## BiAuS₂ [P1, No. 1]
r2SCAN+rVV10 shifted to the HSE06 gap results
calculated absorption onset energy minus bandgap: 0.49 eV
photon energy at which the direct absorption coefficient reaches 10 μm⁻¹: 2.29 eV
absorption coefficient at 589 nm from direct transitions: 3.2 per μm
ideal PCE at 0.5 μm absorber thickness (direct transitions only): 16.5 %

## C₃₀H₂₀Cl₂ [P1̄, No. 2]
r2SCAN+rVV10 shifted to the HSE06 gap results
calculated absorption onset energy minus bandgap: 0.09 eV
photon energy at which the direct absorption coefficient reaches 10 μm⁻¹: 2.30 eV
absorption coefficient at 589 nm from direct transitions: 0.00 per μm
ideal PCE at 0.5 μm absorber thickness (direct transitions only): 9.1 %

## CeVO₄Cl [C2/m, No. 12]
r2SCAN shifted to the HSE06 gap results
calculated absorption onset energy minus bandgap: 0.16 eV
photon energy at which the direct absorption coefficient reaches 10 μm⁻¹: 2.77 eV
absorption coefficient at 589 nm from direct transitions: 0.00 per μm
ideal PCE at 0.5 μm absorber thickness (direct transitions only): 11.0 %

## Rb₂PdBr₃Cl [Amm2, No. 38]
r2SCAN+rVV10 shifted to the HSE06 gap results
calculated absorption onset energy minus bandgap: 0.90 eV
photon energy at which the direct absorption coefficient reaches 10 μm⁻¹: 3.92 eV
absorption coefficient at 589 nm from direct transitions: 0.00 per μm
ideal PCE at 0.5 μm absorber thickness (direct transitions only): 1.3 %

## SrEu₂V₂O₈ [R3̄m, No. 166]
r2SCAN shifted to the HSE06 gap results
calculated absorption onset energy minus bandgap: 0.06 eV
photon energy at which the direct absorption coefficient reaches 10 μm⁻¹: 1.83 eV
absorption coefficient at 589 nm from direct transitions: 42 per μm
ideal PCE at 0.5 μm absorber thickness (direct transitions only): 24.2 %

## LiBaBiSe3 [P21/m]
r2SCAN shifted to the HSE06 gap+SOC results
calculated absorption onset energy minus bandgap: 0.05 eV
photon energy at which the direct absorption coefficient reaches 10 μm⁻¹: 2.03 eV
absorption coefficient at 589 nm from direct transitions: 15 per μm
ideal PCE at 0.5 μm absorber thickness (direct transitions only): 29.4 %

## Na4ScNp3S8 [R-3m]
r2SCAN shifted to the HSE06 gap results
calculated absorption onset energy minus bandgap: 0.14 eV
photon energy at which the direct absorption coefficient reaches 10 μm⁻¹: 1.73 eV
absorption coefficient at 589 nm from direct transitions: 25 per μm
ideal PCE at 0.5 μm absorber thickness (direct transitions only): 29.2 %

## FrPd₂F₅ [Imma, No. 74]
r2SCAN shifted to the HSE06 gap results
calculated absorption onset energy minus bandgap: 0.13 eV
photon energy at which the direct absorption coefficient reaches 10 μm⁻¹: 3.77 eV
absorption coefficient at 589 nm from direct transitions: 0.00 per μm
ideal PCE at 0.5 μm absorber thickness (direct transitions only): 6.5 %

## Na₅Ni₂(CO₃)₂(PO₄)₂ [Pm, No. 6]
r2SCAN+U shifted to the HSE06 gap results
calculated absorption onset energy minus bandgap: 0.01 eV
photon energy at which the direct absorption coefficient reaches 10 μm⁻¹: 1.24 eV
absorption coefficient at 589 nm from direct transitions: 7.3 per μm
ideal PCE at 0.5 μm absorber thickness (direct transitions only): 29.7 %

## LiVN₂ [I4̄2d, No. 122]
r2SCAN shifted to the HSE06 gap results
calculated absorption onset energy minus bandgap: 0.42 eV
photon energy at which the direct absorption coefficient reaches 10 μm⁻¹: 2.78 eV
absorption coefficient at 589 nm from direct transitions: 0.00 per μm
ideal PCE at 0.5 μm absorber thickness (direct transitions only): 7.4 %

## CuSnIrS₄ [Imma, No. 74]
r2SCAN shifted to the HSE06 gap results
calculated absorption onset energy minus bandgap: 0.37 eV
photon energy at which the direct absorption coefficient reaches 10 μm⁻¹: 2.44 eV
absorption coefficient at 589 nm from direct transitions: 2.4 per μm
ideal PCE at 0.5 μm absorber thickness (direct transitions only): 19.4 %

## CuBSeS [Cc, No. 9]
r2SCAN shifted to the HSE06 gap results
calculated absorption onset energy minus bandgap: 0.75 eV
photon energy at which the direct absorption coefficient reaches 10 μm⁻¹: 3.61 eV
absorption coefficient at 589 nm from direct transitions: 0.00 per μm
ideal PCE at 0.5 μm absorber thickness (direct transitions only): 2.9 %

## Cs₇Fe₄Te₈ [Cc, No. 9]
r2SCAN+rVV10 shifted to the HSE06 gap results
calculated absorption onset energy minus bandgap: 0.03 eV
photon energy at which the direct absorption coefficient reaches 10 μm⁻¹: 1.98 eV
absorption coefficient at 589 nm from direct transitions: 11 per μm
ideal PCE at 0.5 μm absorber thickness (direct transitions only): 30.8 %

## BiCdIrO₆ [P3̄1c, No. 163]
r2SCAN shifted to the HSE06 gap results
calculated absorption onset energy minus bandgap: 0.07 eV
photon energy at which the direct absorption coefficient reaches 10 μm⁻¹: 0.92 eV
absorption coefficient at 589 nm from direct transitions: 27 per μm
ideal PCE at 0.5 μm absorber thickness (direct transitions only): 25.6 %

## Sr2TmWO6 [C2/m]
r2SCAN+U shifted to the HSE06 gap results
remark: 4f levels left out
calculated absorption onset energy minus bandgap: 1.59 eV
photon energy at which the direct absorption coefficient reaches 10 μm⁻¹: 2.88 eV
absorption coefficient at 589 nm from direct transitions: 0.26 per μm
ideal PCE at 0.5 μm absorber thickness (direct transitions only): 7.4 %

## Ta₃SCl₇ [Cm, No. 8]
r2SCAN+rVV10 shifted to the HSE06 gap results
calculated absorption onset energy minus bandgap: 0.02 eV
photon energy at which the direct absorption coefficient reaches 10 μm⁻¹: 1.82 eV
absorption coefficient at 589 nm from direct transitions: 12 per μm
ideal PCE at 0.5 μm absorber thickness (direct transitions only): 22.3 %